First-principles data

r2SCAN and r2SCAN+rVV10 run on CdBa2As2 in Cmc21, no. 36 (remark: signs depend on the cell's orientation) finished: electro-optic coefficient r13 = 1.11 pm/V, electro-optic coefficient r33 = -0.96 pm/V, electro-optic coefficient r51 = 0.74 pm/V, electro-optic coefficient r23 = 0.37 pm/V, electro-optic coefficient r42 = -0.24 pm/V
DFT-r2SCAN run on AlNdBa2O5 in P21, no. 4 (remark: signs depend on the cell's orientation) finished: electro-optic coefficient r41 = -0.58 pm/V, electro-optic coefficient r63 = 0.00 pm/V
DFT-r2SCAN run on Bi6ZnO16S2 in C2, no. 5 (remark: signs depend on the cell's orientation) finished: electro-optic coefficient r32 = 2.09 pm/V, electro-optic coefficient r43 = 1.66 pm/V, electro-optic coefficient r22 = 1.40 pm/V, electro-optic coefficient r61 = 0.59 pm/V, electro-optic coefficient r52 = -0.27 pm/V, electro-optic coefficient r63 = 0.19 pm/V
r2SCAN and r2SCAN+rVV10 run on InAsS3 in Cmc21, no. 36 (remark: signs depend on the cell's orientation) finished: electro-optic coefficient r51 = -27.4 pm/V, electro-optic coefficient r33 = 6.72 pm/V, electro-optic coefficient r13 = -3.20 pm/V, electro-optic coefficient r23 = 1.40 pm/V, electro-optic coefficient r42 = 0.98 pm/V
DFT-r2SCAN run on ZnMgS2 in Cm, no. 8 (remark: signs depend on the cell's orientation) finished: electro-optic coefficient r62 = 0.45 pm/V, electro-optic coefficient r13 = -0.41 pm/V, electro-optic coefficient r51 = -0.34 pm/V, electro-optic coefficient r33 = -0.28 pm/V
r2SCAN and r2SCAN+rVV10 run on BiAs2S4 in P1, no. 1 (remark: signs depend on the cell's orientation) finished: electro-optic coefficient r31 = -1.25 pm/V, electro-optic coefficient r41 = -1.15 pm/V, electro-optic coefficient r52 = 1.15 pm/V, electro-optic coefficient r12 = -1.12 pm/V, electro-optic coefficient r62 = 1.09 pm/V, electro-optic coefficient r63 = 0.29 pm/V
r2SCAN and r2SCAN+rVV10 run on BaCu2SnSeS3 in P1 (remark: signs depend on the cell's orientation) finished: electro-optic coefficient r22 = 7.03 pm/V, electro-optic coefficient r43 = -6.73 pm/V, electro-optic coefficient r32 = -5.93 pm/V, electro-optic coefficient r11 = -4.40 pm/V, electro-optic coefficient r21 = 4.39 pm/V, electro-optic coefficient r62 = 3.71 pm/V
DFT-r2SCAN run on MgZn2Se3 in Cc (remark: signs depend on the cell's orientation) finished: electro-optic coefficient r51 = -1.04 pm/V, electro-optic coefficient r13 = -0.98 pm/V, electro-optic coefficient r31 = -0.01 pm/V, electro-optic coefficient r53 = -0.01 pm/V
DFT-r2SCAN run on wurtzite-stannite MgCu2SiSe4 (remark: signs depend on the cell's orientation) finished: electro-optic coefficient r33 = -1.46 pm/V, electro-optic coefficient r23 = 0.82 pm/V, electro-optic coefficient r42 = 0.59 pm/V, electro-optic coefficient r13 = -0.14 pm/V, electro-optic coefficient r51 = 0.11 pm/V
r2SCAN and r2SCAN+rVV10 run on AlGaMgSe4 in I-4, no. 82 (remark: signs depend on the cell's orientation) finished: electro-optic coefficient r63 = -2.20 pm/V, electro-optic coefficient r41 = -2.15 pm/V, electro-optic coefficient r13 = 0.70 pm/V, electro-optic coefficient r51 = 0.53 pm/V
r2SCAN and r2SCAN+rVV10 run on C6H4Cu2N2S2 in Ama2, no. 40 (remark: signs depend on the cell's orientation) finished: electro-optic coefficient r13 = -3.46 pm/V, electro-optic coefficient r51 = -2.90 pm/V, electro-optic coefficient r33 = -1.92 pm/V, electro-optic coefficient r23 = -0.40 pm/V, electro-optic coefficient r42 = -0.33 pm/V
DFT-r2SCAN run on cristobalite-type PON in I212121, no. 24 (remark: signs depend on the cell's orientation) finished: electro-optic coefficient r52 = 1.68 pm/V, electro-optic coefficient r63 = 1.44 pm/V, electro-optic coefficient r41 = 1.23 pm/V
DFT-r2SCAN run on Zr2ON2 in P1 (remark: signs depend on the cell's orientation) finished: electro-optic coefficient r22 = 2.97 pm/V, electro-optic coefficient r11 = 2.88 pm/V, electro-optic coefficient r32 = -2.27 pm/V, electro-optic coefficient r43 = -2.14 pm/V, electro-optic coefficient r31 = -1.61 pm/V, electro-optic coefficient r53 = -1.41 pm/V
DFT-r2SCAN run on Sn2NiFeNb2 in I-42d, no. 122 (remark: signs depend on the cell's orientation) finished: electro-optic coefficient r63 = 2.68 pm/V, electro-optic coefficient r41 = 2.22 pm/V
DFT-r2SCAN run on TaSeO5 in P1, no. 1 (remark: signs depend on the cell's orientation) finished: electro-optic coefficient r52 = -0.42 pm/V, electro-optic coefficient r61 = -0.40 pm/V, electro-optic coefficient r21 = 0.23 pm/V, electro-optic coefficient r31 = 0.18 pm/V, electro-optic coefficient r32 = -0.15 pm/V, electro-optic coefficient r13 = -0.09 pm/V
DFT-r2SCAN run on Pb4Zr3TiO12 in P1 (remark: signs depend on the cell's orientation) finished: electro-optic coefficient r43 = 5.36 pm/V, electro-optic coefficient r41 = 4.52 pm/V, electro-optic coefficient r13 = 2.82 pm/V, electro-optic coefficient r51 = 2.75 pm/V, electro-optic coefficient r23 = -2.07 pm/V, electro-optic coefficient r42 = -1.83 pm/V
DFT-r2SCAN run on Cu3PSe2S2 in Pmn21 (remark: signs depend on the cell's orientation) finished: electro-optic coefficient r33 = 4.45 pm/V, electro-optic coefficient r23 = -1.52 pm/V, electro-optic coefficient r13 = -1.17 pm/V, electro-optic coefficient r42 = -1.11 pm/V, electro-optic coefficient r51 = -0.79 pm/V
r2SCAN and r2SCAN+rVV10 run on hexagonal CdSe (remark: signs depend on the cell's orientation) finished: electro-optic coefficient r33 = -4.05 pm/V, electro-optic coefficient r13 = 1.91 pm/V, electro-optic coefficient r51 = 1.85 pm/V
DFT-r2SCAN run on CuSc5S8 in F-43m (remark: signs depend on the cell's orientation) finished: electro-optic coefficient r41 = -2.50 pm/V
DFT-r2SCAN run on Li2SeO4·H2O in P21, no. 4 (remark: signs depend on the cell's orientation) finished: electro-optic coefficient r61 = 0.03 pm/V, electro-optic coefficient r63 = 0.02 pm/V
DFT-r2SCAN run on Hf3SiO8 in I-42m (remark: signs depend on the cell's orientation) finished: electro-optic coefficient r41 = -1.82 pm/V, electro-optic coefficient r63 = -1.28 pm/V
DFT-r2SCAN run on RbBe2F5 in C2 (remark: signs depend on the cell's orientation) finished: electro-optic coefficient r43 = 0.49 pm/V, electro-optic coefficient r32 = 0.30 pm/V, electro-optic coefficient r63 = -0.26 pm/V, electro-optic coefficient r52 = -0.20 pm/V, electro-optic coefficient r12 = -0.16 pm/V, electro-optic coefficient r41 = -0.14 pm/V
r2SCAN and r2SCAN+rVV10 run on Sr2B2S5 in P1, no. 1 (remark: signs depend on the cell's orientation) finished: electro-optic coefficient r63 = 1.01 pm/V, electro-optic coefficient r22 = 0.98 pm/V, electro-optic coefficient r23 = -0.94 pm/V, electro-optic coefficient r62 = 0.91 pm/V, electro-optic coefficient r33 = 0.88 pm/V, electro-optic coefficient r41 = 0.86 pm/V
DFT-r2SCAN run on GaBiO3 in Cm, no. 8 (remark: signs depend on the cell's orientation) finished: electro-optic coefficient r51 = -1.84 pm/V, electro-optic coefficient r13 = 1.10 pm/V, electro-optic coefficient r23 = -0.49 pm/V, electro-optic coefficient r53 = -0.32 pm/V
DFT-r2SCAN run on gamma-LiBO2 (remark: signs depend on the cell's orientation) finished: electro-optic coefficient r63 = 1.03 pm/V, electro-optic coefficient r41 = 0.09 pm/V
r2SCAN and r2SCAN+rVV10 run on Ga2S3 in Cm, no. 8 (remark: signs depend on the cell's orientation) finished: electro-optic coefficient r21 = -1.26 pm/V, electro-optic coefficient r51 = -0.97 pm/V, electro-optic coefficient r23 = -0.74 pm/V, electro-optic coefficient r11 = -0.18 pm/V
DFT-r2SCAN run on AuGaS2 in Cc (remark: signs depend on the cell's orientation) finished: electro-optic coefficient r31 = -0.45 pm/V, electro-optic coefficient r62 = -0.42 pm/V, electro-optic coefficient r33 = -0.14 pm/V, electro-optic coefficient r11 = -0.13 pm/V
r2SCAN and r2SCAN+rVV10 run on TeSe3O in P1, no. 1 (remark: signs depend on the cell's orientation) finished: electro-optic coefficient r11 = 15.2 pm/V, electro-optic coefficient r32 = 11.0 pm/V, electro-optic coefficient r42 = 10.2 pm/V, electro-optic coefficient r22 = 5.05 pm/V, electro-optic coefficient r43 = 4.59 pm/V, electro-optic coefficient r62 = 2.38 pm/V
DFT-r2SCAN run on HfSnSi2O7 in C2 (remark: signs depend on the cell's orientation) finished: electro-optic coefficient r52 = -0.62 pm/V, electro-optic coefficient r63 = 0.57 pm/V
DFT-r2SCAN run on ZnHgS2 in Cm, no. 8 (remark: signs depend on the cell's orientation) finished: electro-optic coefficient r51 = -3.30 pm/V, electro-optic coefficient r53 = 3.25 pm/V, electro-optic coefficient r33 = -3.00 pm/V, electro-optic coefficient r13 = -1.65 pm/V
DFT-r2SCAN run on Ca8N4S in F-43m, no. 216 (remark: signs depend on the cell's orientation) finished: electro-optic coefficient r41 = 2.65 pm/V
DFT-r2SCAN run on NbTiBiO6 in P1, no. 1 (remark: signs depend on the cell's orientation) finished: electro-optic coefficient r31 = -1.03 pm/V, electro-optic coefficient r61 = 0.84 pm/V, electro-optic coefficient r21 = 0.47 pm/V, electro-optic coefficient r33 = -0.31 pm/V, electro-optic coefficient r11 = -0.10 pm/V, electro-optic coefficient r41 = -0.02 pm/V